DFT results

face-centered cubic Ir, N$_\text{i}$ (q = 0) center, 27-atom supercell
functional: PBE
largest shift of a host atom: 0.211 Å

NbW$_2$ (I4/mmm)
functional: PET-OMat-S (machine-learned potential)
formation energy: -0.05 eV/atom

ZrTiSi$_2$ (Pmc2$_1$), In$_\text{Si}$ center (next to 2 Si, 3 Ti and 4 Zr), 1/16 substitution
functional: PBEsol
substitution energy: 2.24 eV

zinc-blende CdSe(1 1 0) surface, 13.1 Å thick layer
functional: PBE
ionization potential: 5.69 eV
experiment: CdSe (wurtzite, P63mc): ionisation energy = 6.62 eV ((110) face, photothreshold)

Sc4In2AlGaN8 (Fmm2)
functional: mBJ
electron effective mass: 0.84 m_e

In$_2$AlAs$_2$Sb (Imm2), As$_\text{Sb}$ (q = 0) center, 30-atom host supercell, chemical potentials taken from the elemental phases
functional: PBE
formation energy: -0.46 eV

SrZn$_2$Sb$_2$ (P-3m1), V$_\text{Sr}$ (q = 0) center, 30-atom supercell
functional: r²SCAN
density of states within about 0.4 eV of the Fermi level: 0.210 states/eV per atom

ScAlO$_3$ (R32)
functional: HSE06
calculated band gap: 6.35 eV